Simulation summary

Crystal & Symmetry & Functional & Result \\
\hline
Ca2VO4 & I4/mmm & DFT (LDA) & net magnetic moment 0.12 μB/atom \\
Rh$_{3}$Cr & #221 & LAK & density of states within about 0.2 eV of the Fermi level 0.974 states/eV per atom; mean Fermi velocity 5.168 10⁵ m/s; spin polarisation near the Fermi level 23.75 %; largest spin moment on one atom 3.004 μB \\